[r²SCAN] Cu2Ni3 (R-3m): nearest neighbours (Ni–Ni) = 2.44 Å, nearest neighbours (Cu–Cu) = 2.48 Å
[r2SCAN+rVV10] potassium tetrabromopalladate(II) (K2PdBr4) (P4/mmm): nearest neighbours (Pd–Br) = 2.46 Å, nearest neighbours (K–Br) = 3.35 Å
[r2SCAN+U+rVV10] C4H6Mn2O6 (P2_1/c): nearest neighbours (H–O) = 0.96 Å, nearest neighbours (H–C) = 1.09 Å, nearest neighbours (C–O) = 1.25 Å, nearest neighbours (Mn–O) = 2.16 Å
[r²SCAN] TlBiP2S7 (P21/c): nearest neighbours (P–S) = 2.01 Å, nearest neighbours (Bi–S) = 2.79 Å, nearest neighbours (Tl–S) = 3.27 Å
[r²SCAN] Mn4LaGe6 (Cm): nearest neighbours (Mn–Ge) = 2.35 Å, nearest neighbours (La–Ge) = 3.23 Å
[r²SCAN] Ag3Au4Ge (I4/mmm): nearest neighbours (Ag–Au) = 2.87 Å, nearest neighbours (Au–Ge) = 2.87 Å
[r²SCAN] AuV4GeN2 (P-6m2): nearest neighbours (V–N) = 2.00 Å, nearest neighbours (V–Ge) = 2.65 Å, nearest neighbours (V–Au) = 2.81 Å
[r²SCAN] Zn6RuMg5 (Cmmm): nearest neighbours (Ru–Zn) = 2.63 Å, nearest neighbours (Mg–Zn) = 2.68 Å
[r²SCAN] AlV7 (Cmmm): nearest neighbours (V–V) = 2.47 Å, nearest neighbours (V–Al) = 2.63 Å
[r²SCAN] U3Rh4Sn13 (Pm-3n): nearest neighbours (Rh–Sn) = 2.67 Å, nearest neighbours (Sn–Sn) = 2.97 Å, nearest neighbours (U–Sn) = 3.39 Å
[r2SCAN+rVV10] C12H17NOZn (P-1): nearest neighbours (H–C) = 1.08 Å, nearest neighbours (C–O) = 1.31 Å, nearest neighbours (N–C) = 1.32 Å, nearest neighbours (Zn–C) = 1.96 Å
[r²SCAN] NiPd14In (Amm2): nearest neighbours (Ni–Pd) = 2.71 Å, nearest neighbours (Pd–Pd) = 2.73 Å, nearest neighbours (Pd–In) = 2.74 Å